First-principles data

| Formula | Case | Method | Remark | Result |
|---|---|---|---|---|
| amorphous In-Zn-O with In:Zn = 2:1 | O atom (bonded to 1 In and 3 Zn; 3.76 Å from the defect) at an O vacancy holding one H (charge +1; as H on metal; the missing O was bonded to 3 In and 1 Zn; nearest metals In at 2.0 Å, Zn at 2.2 Å, In at 2.2 Å, In at 2.7 Å and Zn at 3.3 Å) | LAK on r2SCAN geometries | such values missed their lab check; a learned potential made the glass; the sign means little, as η is near 1 | ¹⁷O quadrupolar coupling constant C_Q -0.85 MHz |
| amorphous Ga-Zn oxide (Ga:Zn = 2:1) | O atom (bonded to 2 Ga and 1 Zn; 2.80 Å from the defect) at an O vacancy (charge +2; the missing O was bonded to 2 Ga and 1 Zn; nearest metals Ga at 1.8 Å, Zn at 2.3 Å, Ga at 2.4 Å, Ga at 3.1 Å and Ga at 3.1 Å) | LAK on r2SCAN geometries | such values missed their lab check; a learned potential made the glass | ¹⁷O quadrupolar coupling constant C_Q 5.94 MHz |
| amorphous Ga-Zn-O with Ga:Zn = 1:2 | O atom (neighbours Ga at 1.83 Å (which has 4 O), Ga at 1.84 Å (4 O), Zn at 2.13 Å (4 O); 3.5 Å from the defect) at an O vacancy (charge +2; the missing O was bonded to 1 Ga and 2 Zn; nearest metals Ga at 1.9 Å, Zn at 2.6 Å, Zn at 3.0 Å, Ga at 3.0 Å and Zn at 3.6 Å) | LAK on r2SCAN geometries | such values missed their lab check; a learned potential made the glass | ¹⁷O quadrupolar coupling constant C_Q 4.95 MHz; EFG asymmetry parameter η 0.63 |
| amorphous In-Ga-O with In:Ga = 2:1 | O atom (bonded to 2 In and 1 Ga; 2.63 Å from the defect) at an O vacancy holding one H (charge +1; as H on metal; the missing O was bonded to 4 In; nearest metals In at 2.0 Å, In at 2.3 Å, In at 2.4 Å, In at 2.5 Å and In at 3.3 Å) | LAK on r2SCAN geometries | such values missed their lab check; a learned potential made the glass; includes a lasting rearrangement of the glass | ¹⁷O quadrupolar coupling constant C_Q 4.15 MHz |
| amorphous In-Zn-O with In:Zn = 1:2 | O atom (bonded to 2 In and 1 Zn; 3.85 Å from the defect) at an O vacancy holding one H (charge +1; as H on metal; the missing O was bonded to 1 In and 3 Zn; nearest metals Zn at 1.7 Å, In at 1.9 Å, Zn at 2.2 Å, Zn at 2.7 Å and In at 3.3 Å) | LAK on r2SCAN geometries | such values missed their lab check; a learned potential made the glass | ¹⁷O quadrupolar coupling constant C_Q 4.30 MHz |
| melt-quenched amorphous InGaZnO₄ (quench rate 3 K/ps) | O atom (bonded to 1 In and 2 Ga at 1.84 to 2.16 Å), defect-free, melt-quenched sample 6 | HSE06 on r2SCAN geometries | such values missed their lab check; a learned potential made the glass | ¹⁷O quadrupolar coupling constant C_Q 6.06 MHz |
| amorphous-phase Ga₂O₃ | O atom (bonded to 3 Ga; 1.97 Å from the defect) at an O vacancy (charge +2; the missing O was bonded to 4 Ga; nearest metals Ga at 2.1 Å, Ga at 2.1 Å, Ga at 2.3 Å, Ga at 2.4 Å and Ga at 3.1 Å) | HSE06 on r2SCAN geometries | such values missed their lab check; a learned potential made the glass | ¹⁷O quadrupolar coupling constant C_Q 5.66 MHz |
| a-InGaZnO (In:Ga:Zn = 1:4:1) | O atom (bonded to 1 In and 3 Ga; 3.50 Å from the defect) at an O vacancy holding two H (charge +2; as one H on metal and a hydroxyl; the missing O was bonded to 2 Ga and 1 Zn; nearest metals Ga at 1.8 Å, Ga at 1.9 Å, Zn at 2.6 Å, Ga at 2.9 Å and Ga at 3.7 Å) | DFT-r2SCAN | such values missed their lab check; a learned potential made the glass | ¹⁷O quadrupolar coupling constant C_Q 2.48 MHz; EFG asymmetry parameter η 0.72 |
| amorphous Ga-Zn-O with Ga:Zn = 5:1 | O atom (bonded to 3 Ga; 3.24 Å from the defect) at interstitial H (charge -1; as a hydroxyl; nearest metals Zn at 2.3 Å, Ga at 2.3 Å, Ga at 2.4 Å, Ga at 2.7 Å and Ga at 3.0 Å) | HSE06 on r2SCAN geometries | such values missed their lab check; a learned potential made the glass; metals trap two of the electrons; includes a lasting rearrangement of the glass | ¹⁷O quadrupolar coupling constant C_Q 4.37 MHz |
| amorphous Ga-Zn-O with Ga:Zn = 1:1 | O atom (bonded to 2 Ga and 2 Zn; 2.77 Å from the defect) at an O vacancy with one H 4.0 Å away (charge -1; as H on metal; the missing O was bonded to 2 Ga and 2 Zn; the metals nearest to the vacant site are Ga at 1.3 Å, Zn at 1.8 Å, Zn at 2.1 Å, Zn at 3.2 Å and Zn at 3.4 Å) | LAK on r2SCAN geometries | such values missed their lab check; a learned potential made the glass; metals trap two of the electrons | ¹⁷O quadrupolar coupling constant C_Q -3.04 MHz |
| amorphous In-Ga-Zn oxide (In:Ga:Zn = 3:2:1) | O atom (bonded to 1 In, 1 Ga and 1 Zn; 3.03 Å from the defect) at interstitial H (charge -1; as H on metal; nearest metals Ga at 1.7 Å, Ga at 1.9 Å, Ga at 2.8 Å, Ga at 2.9 Å and In at 3.3 Å) | HSE06 on r2SCAN geometries | such values missed their lab check; a learned potential made the glass; usually not the lowest form at this charge | ¹⁷O quadrupolar coupling constant C_Q 5.63 MHz |
| amorphous In-Ga-O with In:Ga = 1:1 | O atom (bonded to 3 In; 3.56 Å from the defect) at interstitial H (charge -1; as a hydroxyl; nearest metals Ga at 2.3 Å, In at 2.6 Å, In at 2.7 Å, Ga at 2.7 Å and Ga at 2.7 Å) | DFT-r2SCAN | such values missed their lab check; a learned potential made the glass; metals trap two of the electrons, and in HSE06 such forms are almost never as stable as charge +1; includes a lasting rearrangement of the glass; the sign means little, as η is near 1 | ¹⁷O quadrupolar coupling constant C_Q -3.54 MHz; EFG asymmetry parameter η 0.92 |
| amorphous In-Ga oxide (In:Ga = 3:1) | O atom (bonded to 4 In; to 3 In and 1 Ga without the defect; 3.28 Å from the defect) at interstitial H (charge -1; as H on metal; nearest metals In at 1.7 Å, In at 2.1 Å, In at 2.9 Å, Ga at 3.0 Å and In at 3.6 Å) | LAK on r2SCAN geometries | such values missed their lab check; a learned potential made the glass; usually not the lowest form at this charge; includes a lasting rearrangement of the glass | ¹⁷O quadrupolar coupling constant C_Q -2.33 MHz |
| amorphous In-Ga-Zn oxide (In:Ga:Zn = 2:1:3) | O atom (bonded to 1 In and 3 Zn; 3.05 Å from the defect) at interstitial H (charge +1; as a hydroxyl; nearest metals In at 2.4 Å, Zn at 2.4 Å, Zn at 2.5 Å, Zn at 2.6 Å and Zn at 2.7 Å) | HSE06 on r2SCAN geometries | such values missed their lab check; a learned potential made the glass; the sign means little, as η is near 1 | ¹⁷O quadrupolar coupling constant C_Q -2.45 MHz |
| amorphous In-Ga-O with In:Ga = 1:5 | O atom (bonded to 1 In and 3 Ga at 1.87 to 2.19 Å), defect-free, melt-quenched sample 8 | DFT-r2SCAN | such values missed their lab check; a learned potential made the glass | ¹⁷O quadrupolar coupling constant C_Q -1.52 MHz; EFG asymmetry parameter η 0.66 |
| amorphous In-Zn oxide (In:Zn = 5:1) | O atom (bonded to 3 In; 3.73 Å from the defect) at interstitial H (charge -1; as a hydroxyl; nearest metals Zn at 2.2 Å, In at 2.3 Å, In at 2.6 Å, In at 2.8 Å and In at 3.4 Å) | DFT-r2SCAN | such values missed their lab check; a learned potential made the glass; it may ionize in a larger cell; metals trap two of the electrons, and in HSE06 such forms are almost never as stable as charge +1 | ¹⁷O quadrupolar coupling constant C_Q 4.57 MHz; EFG asymmetry parameter η 0.66 |
| a-InGaZnO (In:Ga:Zn = 2:3:1) | O atom (bonded to 2 In, 1 Ga and 1 Zn; 2.77 Å from the defect) at an O vacancy (charge 0; the missing O was bonded to 2 In, 1 Ga and 1 Zn; nearest metals In at 1.9 Å, Ga at 2.2 Å, Zn at 2.4 Å, In at 2.8 Å and Ga at 3.5 Å) | HSE06 on r2SCAN geometries | such values missed their lab check; a learned potential made the glass | ¹⁷O quadrupolar coupling constant C_Q 3.29 MHz |
| amorphous In-Ga-O with In:Ga = 1:2 | O atom (neighbours Ga at 1.94 Å (which has 5 O), In at 2.20 Å (6 O), In at 2.22 Å (5 O), In at 2.46 Å (5 O); 1.55 Å from the defect) at an O vacancy (charge 0; the missing O was bonded to 2 In and 1 Ga; nearest metals Ga at 1.6 Å, In at 1.7 Å, In at 2.7 Å, In at 2.9 Å and Ga at 3.4 Å) | HSE06 on r2SCAN geometries | such values missed their lab check; a learned potential made the glass | ¹⁷O quadrupolar coupling constant C_Q -2.30 MHz; EFG asymmetry parameter η 0.22 |
| amorphous In-Zn oxide (In:Zn = 1:3) | O atom (bonded to 4 Zn; 3.92 Å from the defect) at interstitial H (charge +1; as a hydroxyl; nearest metals Zn at 2.3 Å, Zn at 2.4 Å, In at 2.6 Å, In at 2.8 Å and In at 2.9 Å) | HSE06 on r2SCAN geometries | such values missed their lab check; a learned potential made the glass | ¹⁷O quadrupolar coupling constant C_Q -2.18 MHz |
| amorphous Ga-Zn-O with Ga:Zn = 1:5 | O atom (bonded to 1 Ga and 3 Zn; 2.92 Å from the defect) at interstitial H (charge +1; as a hydroxyl; nearest metals Ga at 2.4 Å, Zn at 2.4 Å, Zn at 2.5 Å, Ga at 2.6 Å and Zn at 2.7 Å) | HSE06 on r2SCAN geometries | such values missed their lab check; a learned potential made the glass | ¹⁷O quadrupolar coupling constant C_Q -2.32 MHz |
| a-InGaZnO (In:Ga:Zn = 3:1:1) | O atom (bonded to 3 In and 1 Ga; 2.77 Å from the defect) at interstitial H (charge -1; as H on metal; nearest metals Zn at 1.6 Å, In at 2.3 Å, In at 2.6 Å, Zn at 3.7 Å and Ga at 3.7 Å) | LAK on r2SCAN geometries | such values missed their lab check; a learned potential made the glass; usually not the lowest form at this charge; includes a lasting rearrangement of the glass | ¹⁷O quadrupolar coupling constant C_Q -1.57 MHz |
| amorphous In-Ga-Zn oxide (In:Ga:Zn = 10:1:1) | O atom (neighbours Ga at 1.88 Å (which has 4 O), In at 2.17 Å (5 O), Zn at 2.25 Å (4 O), In at 2.33 Å (6 O); 2.38 Å from the defect) at an O vacancy holding one H (charge +1; as H on metal; the missing O was bonded to 2 Ga and 1 Zn; nearest metals Ga at 1.8 Å, Zn at 1.9 Å, Ga at 2.8 Å, Ga at 3.2 Å and In at 3.5 Å) | LAK on r2SCAN geometries | such values missed their lab check; a learned potential made the glass | ¹⁷O quadrupolar coupling constant C_Q 1.98 MHz; EFG asymmetry parameter η 0.78 |
| amorphous In-Zn-O with In:Zn = 1:1 | O atom (bonded to 3 In; 3.30 Å from the defect) at an O vacancy with one H 2.0 Å away (charge -1; as H on metal; the missing O was bonded to 3 In and 1 Zn; the metals nearest to the vacant site are Zn at 1.5 Å, In at 2.0 Å, In at 2.3 Å, In at 2.8 Å and In at 3.0 Å) | HSE06 on r2SCAN geometries | such values missed their lab check; a learned potential made the glass; it may ionize in a larger cell; metals trap two of the electrons, and in HSE06 such forms are almost never as stable as charge +1 | ¹⁷O quadrupolar coupling constant C_Q 6.05 MHz |